Calculated properties

- gaseous C2F3I, name: trifluoroiodoethylene: ωB97X-D3(BJ) minimum bond length d_min(C–F) 1.316 Å, length of the longest C–F bond 1.338 Å, interatomic distance d(C-C) 1.323 Å, length of the C–I bond 2.052 Å
- silicon (100)-(2×1) with a single hydrogen on each dimer atom, after 5.1 H per nm² are replaced by fluorine, reaction H(surface) + HF(g) → F(surface) + H2(g), 1.18 nm² supercell: HSE06//r2SCAN+rVV10 (remark: r2SCAN+rVV10 missed its lab check on metals) mean ΔE_rxn from zero up to this coverage -0.80 eV, avg. reaction energy, initial coverage 3.4 nm⁻², final coverage as stated -0.76 eV
- wurtzite ZnO co-doped with Li (16.7% of cation sites) and Al (16.7% of cation sites), no applied stress, one SQS realization with cell contents Zn32Li8Al8O48, uniformly poled (one domain): HSE (remark: not checked against measurements) elastic modulus C11 181 GPa, elastic modulus C12 89 GPa, elastic modulus C13 78 GPa, elastic modulus C33 174 GPa, elastic modulus C44 45 GPa
- polar orthorhombic (Pca21) ZrO2 with Be on 3.12% of the cation sites and compensating vacancies on 1.56% of the O sites, film orientation (111), biaxial strain -2%, alloy model: one Zr31BeO63 SQS, domain state: single, tensor axes: 1 = long axis, 3 = P direction from the fluorite reference: r2SCAN+rVV10 (remark: not checked against measurements) piezoelectric coefficient e33 -2.43 C/m2, piezoelectric coefficient e31 -1.22 C/m2, piezoelectric coefficient e32 -1.95 C/m2, piezoelectric coefficient e15 -0.10 C/m2, piezoelectric coefficient e24 0.67 C/m2